Simulation summary

PBE0-D3(BJ)/SMD//B3LYP-D4 with no outer waters predicts that the aqueous conversion of [MoO2(C4H3O6)(OH)(H2O)]²⁻ (distorted octahedral, singlet, ligand bound by 1 alcohol O and 1 carboxyl O, protonated at alcohol O) to [MoO2(C4H3O6)(OH)]²⁻ (octahedral, singlet, ligand bound by 1 alcohol O, 1 alcohol OH and 1 carboxyl O, protonated at coordinated alcohol O) (balanced by liquid water; ligand, in any protonation state: L-tartrate) (remark: not checked against measurements) has a standard Gibbs energy change at 25 °C of 2.2 kJ/mol.
ωB97M-V/SMD//B3LYP-D4 with no outer waters gives the aqueous conversion of [Zn(C3H4N2)(OH)(H2O)3]⁺ (trigonal bipyramidal, singlet, ligand bound by 1 ring N, protonated at ring N) to [Zn(C3H3N2)(H2O)5]⁺ (octahedral, singlet, ligand bound by 1 ring N) (balanced by liquid water; ligand, in any protonation state: imidazole) (remark: not checked against measurements) a standard Gibbs energy change at 25 °C of 19.0 kJ/mol.
ωB97M-V/SMD//B3LYP-D4 with 12 explicit outer waters and a learned potential's vibrations predicts that the aqueous conversion of [GeCl(OH)3] (tetrahedral, singlet) to [GeCl(OH)3(H2O)] (trigonal bipyramidal, singlet) (equation balanced using liquid H2O) (remark: not checked against measurements; unsure by about 10 kJ/mol) has a standard Gibbs energy change at 25 °C of 13.0 kJ/mol.
ωB97M-V/SMD//B3LYP-D4 with no outer waters gives the aqueous conversion of [In(NH2OH)(OH)(H2O)4]²⁺ (octahedral, singlet, ligand bound by 1 O on N, protonated at amine N) to [In(NH2OH)(OH)(H2O)5]²⁺ (pentagonal bipyramidal, singlet, ligand bound by 1 amine N, protonated at O on N) (balanced by liquid water; ligand, in any protonation state: hydroxylamine) (remark: not checked against measurements) a standard Gibbs energy change at 25 °C of 22.6 kJ/mol.